First-principles data

With r²SCAN+rVV10//rev-vdW-DF2, we obtain for the step in which adsorbed CH2CHCCH and adsorbed O react to give adsorbed CHCHCCH and adsorbed OH on Ru(10-15) (remark: not checked against measurements) a reaction energy (each species adsorbed separately) of 0.13 eV. With rev-vdW-DF2 on r²SCAN+rVV10 geometries, we obtain for the reaction Si-N + HF → Si-F + H-N of one molecule with one Si-N bond in Si4O5N2 glass (site selected for a low-energy activated complex, Si–N distance 1.62 Å, first shell of 3 N and 1 O for the attacked Si and 2 Si for the leaving N, Si–N–Si = 142°) (remark: the same calculation in r2SCAN+rVV10 missed its lab check on reaction energies; a learned potential made the glass; the attacked bond doesn't fully break) a reaction energy (from the free gas and the empty glass, negative if favourable) of -1.76 eV. With HSE06-D3(BJ)//r²SCAN+rVV10, we obtain for the ligand transfer F* + HCl → Cl* + HF, which hands Cl to a top Hf atom (originally bonded to 5 F and 3 O) on fluorinated m-HfO2(-111), F areal density 18.3 × 10¹⁴ cm⁻² (cell area 1.31 nm²) (remark: not checked against measurements; the ligand ends on another atom; the starting site has a lower form; the surface is metastable, as it has a lower form) a reaction energy (from the separated reactants to the separated products) of 0.26 eV. With RPBE//rev-vdW-DF2, we obtain for SiBr_ads → Br_ads + Si_ads on Si-precovered Mo(110), with 14.3 × 10^14 Si atoms/cm² already on the surface (A = 1.12 nm²) (remark: not checked against measurements; the surface itself rearranges; the layer rearranges into a higher form than its reference, and a lower one may exist) a reaction energy (each species adsorbed separately) of 0.13 eV. With rev-vdW-DF2//r²SCAN+rVV10, we obtain for the reaction MoCl5 → MoCl4* + Cl* on bare WC(0001), ending in W (supercell area of 0.88 nm²) (remark: not checked against measurements) a reaction energy (from the separated reactants to the adsorbed products, with the surface annealed) of -6.45 eV. Calculations on the reaction [C5H7O2]* + MoCl5 → Cl* + [C5H7O2]MoCl4* at a full inhibitor layer of acetylacetone (enol) (bound by Hacac + OH* → C5H7O2* + H2O; 2.8 per nm²) on wurtzite CoO(0001) with 5.7 bridging OH per nm² (a model of cobalt's native oxide) (1.40 nm² cell) with optB88-vdW//r²SCAN+rVV10 (remark: not checked against measurements; this method nearly closes the oxide's gap) yield a reaction energy (from the separated reactants to the adsorbed products) of -1.95 eV. With rev-vdW-DF2, we obtain for the reaction SiI* + H* → HI* + Si* on Si-terminated tetragonal MoSi2(112) (remark: not checked against measurements; the surface itself rearranges) a reaction energy (each species adsorbed separately) of 1.23 eV. Calculations on the reaction H* + H* → H2(g) (recombinative desorption; both atoms leave one Ge atom) with both atoms from the first of two neighbouring top atoms that aren't dimerised (GeH-H and GeH-H) on H-covered Si(001)-2×1, with its top layer of Ge (surface supercell of 2.36 nm²) with r²SCAN+rVV10 (remark: not checked against measurements) yield a reaction energy (to the separated products) of 0.94 eV and a reaction energy (to the adsorbed products, before desorption) of 1.16 eV. With rev-vdW-DF2, we obtain for the reaction SiHI2* → SiHI* + I* on Si-terminated MnP-type RhSi(011) (axes b < a < c) (remark: not checked against measurements) a reaction energy (each species adsorbed separately) of -0.31 eV. Calculations on the reaction Si-N + HF → Si-F + H-N of one molecule with one Si-N bond in amorphous SiOCN network in which 11% of the atoms are hydrogen (simulation cell Si40O40N18C10H14) (lowest of all such bonds tested) with r²SCAN on r²SCAN+rVV10 geometries (remark: the same calculation in r2SCAN+rVV10 missed its lab check on reaction energies; the glass is a bond-switching model) yield a reaction energy (from the free gas and the empty glass, negative if favourable) of -1.61 eV. Calculations on *Ta(NH3)Br → *Ta(HBr)(NH2) on ε-TaN(10-11) (N-terminated) with r²SCAN+rVV10//rev-vdW-DF2 (remark: this method puts whole depositions too far uphill) yield a reaction energy (each species adsorbed separately) of 1.62 eV. With rev-vdW-DF2//r²SCAN+rVV10, we obtain for the etch step F2(g) → F (on a further Si and a further Si) + F (on a further Si), with the surface's Si-Si parted (the first reaction of F2 near the Si-Ge back bond of (*Ge)2(*SiH)SiH; Ge in place of two of the site's Si neighbours) on Si(100)-(2×1):H with one H on each dimer atom (cell area 1.18 nm²) (remark: not checked against measurements) a reaction energy (from the separated reactants to the product) of -5.41 eV. With rev-vdW-DF2//r²SCAN+rVV10, we obtain for the reaction O-H* + HfCp(NMe2)3 → O-Hf(C5H5)(NMe2)2* + HNMe2 (HfCp(NMe2)3 = (cyclopentadienyl)tris(dimethylamido)hafnium) at a full inhibitor layer of trimethoxy(propyl)silane (bound by Si(nPr)(OMe)3 + H* → SiC5H13O2* + CH4O; 2.8 per nm²) on amorphous SiO2 surface with an OH density of 4.1 nm⁻² (supercell area of 1.45 nm²) (remark: not checked against measurements; one patch of a glass that a learned potential made; the slab has a lower form) a reaction energy (from the separated reactants to the separated products) of 1.57 eV. With optB88-vdW//rev-vdW-DF2, we obtain for HCO_ads → CO_ads + H_ads on silicon-terminated NiSi2(111) (remark: not checked against measurements) a reaction energy (each species adsorbed separately) of 0.47 eV. With rev-vdW-DF2//r²SCAN+rVV10, we obtain for the etch step *Pt + *F → PtF(g) (the Pt is an adatom, and takes F from the terrace) on Pt(111) with its terrace covered by 0.9 F per nm² (cell area 1.07 nm²) (remark: not checked against measurements; another form of the site takes a further ligand with no barrier; its electronic state is in doubt; the open-shell product is less sure) a reaction energy (to the separated products) of 3.70 eV. With r²SCAN+rVV10, we obtain for the reaction O-H* + Ru(EtCp)(dmpd) → O-Ru(dmpd)* + EtCpH (Ru(EtCp)(dmpd) = (2,4-dimethylpentadienyl)(ethylcyclopentadienyl)ruthenium) on amorphous TiO2 surface with an OH density of 4.1 nm⁻² (supercell area of 1.46 nm²) (remark: not checked against measurements; one patch of a glass that a learned potential made) a reaction energy (from the separated reactants to the adsorbed products) of -0.57 eV, a reaction energy (from the separated reactants to the separated products) of 1.09 eV and a desorption energy of the gaseous product of 1.66 eV. Calculations on Al(CH2CHCH2)(CH3)2(a) → Al(CH2CHCH2)(CH3)(a) + CH3(a), NiAl(110), Al/Ni termination with optB88-vdW//rev-vdW-DF2 (remark: this method puts whole depositions too far uphill) yield a reaction energy (each species adsorbed separately) of 0.13 eV. With RPBE//rev-vdW-DF2, we obtain for the reaction Ti(CH3)Cp2* → TiCp2* + CH3* on Si-terminated C54-TiSi2(111) (remark: this method puts whole depositions too far uphill) a reaction energy (each species adsorbed separately) of -0.30 eV. With RPBE//rev-vdW-DF2, we obtain for the reaction CHCCC* → CCC* + CH* on Al-terminated θ-CuAl2(001) (remark: not checked against measurements; the surface itself rearranges) a reaction energy (each species adsorbed separately) of 0.06 eV. Calculations on the reaction CH3CH2CHC(a) → CH3CHCHC(a) + H(a) on Al-terminated γ-TiAl(110) with r²SCAN+rVV10//rev-vdW-DF2 (remark: not checked against measurements; the slab's lower magnetic state isn't used) yield a reaction energy (each species adsorbed separately) of -0.17 eV. Calculations on the reaction O-H* + O-SiH2(NEt2)* → (O)2SiH2* + HNEt2 (later ligand exchange; following O-H* + SiH2(NEt2)2 → O-SiH2(NEt2)* + HNEt2; the grafted Si is bonded to one O of the surface) on hydroxylated alpha-Al2O3 (0001) surface with 15.3 bridging OH groups per square nanometre (surface supercell of 1.37 nm²) with HSE06-D3(BJ)//r²SCAN+rVV10 (remark: not checked against measurements) yield a reaction energy (to the separated products, at the best site found) of 0.52 eV and a reaction energy (to the adsorbed products, before desorption) of 0.49 eV. Calculations on the reaction Si-H + H2 → Si-H + H2 of one molecule with one Si-H bond in H12Si108 model of a-Si:H with 10% H (at one 1.49 Å bond picked as typical, with the attacked Si bonded to 1 H and 3 Si, and the leaving H to 1 Si) with r²SCAN+rVV10 (remark: this method missed its lab check on reaction energies; a learned potential made the glass; some cells of the glass have a lower form; an exchange, so it measures only a rearrangement of the glass) yield a reaction energy (from the free gas and the empty glass, with the by-product removed to the gas, negative if favourable) of 0.00 eV. With r²SCAN+rVV10//rev-vdW-DF2, we obtain for the reaction CH3CH2CH* → CH3CH2C* + H* on Sc/Si-terminated ScSi(010) (axes c < a < b) (remark: not checked against measurements; the program warned about an electronic state) a reaction energy (each species adsorbed separately) of -0.18 eV. With r²SCAN+rVV10//rev-vdW-DF2, we obtain for the reaction SiBr3Cl* → SiBr3* + Cl* on Si-terminated Mo3Si(110) (remark: not checked against measurements) a reaction energy (each species adsorbed separately) of -1.25 eV.